Computed values

* SiO2/strained-Si0.75Ge0.25(110) (in-plane lattice constant of Si), Si dangling bond (backed by three Si, a centre of the Pb family) (charge 0; spin moment 1 μB; 0.8 Å into the Si0.75Ge0.25 from the interface; nearest its centre are Si at 0.0 Å, Si at 2.3 Å and Si at 2.3 Å) in a stack: PBEsol on HSE06 geometries (remark: atoms' shifts narrowly missed their lab check; one small model of the interface) initial-state contribution to the defect-induced Si 2p binding-energy shift of an atom 0.0 Å from the defect's center 0.23 eV, mean initial-state Si 2p core-level shift (CLS) in binding energy due to the defect for 3 atoms at 2.3 Å from its centre 0.03 eV, mean initial-state O 1s core-level shift (CLS) in binding energy due to the defect for 2 atoms at 3.3 Å from its centre -0.01 eV, initial-state contribution to the defect-induced O 1s binding-energy shift of an atom 3.4 Å from the defect's center 0.00 eV, initial-state contribution to the defect-induced O 1s binding-energy shift of an atom 3.5 Å from the defect's center 0.01 eV, initial-state contribution to the defect-induced O 1s binding-energy shift of an atom 3.6 Å from the defect's center 0.01 eV